First-principles data

formula	symmetry	system	functional	result
La2Al2Ge	Cmcm	-	PBEsol	mean atomic volume 25 Å^3/atom
Ti2Si	I4/mcm, No. 140	C(Si), substitution level 1/8	r2SCAN	density of states within about 0.4 eV of the Fermi energy 0.576 states/eV per atom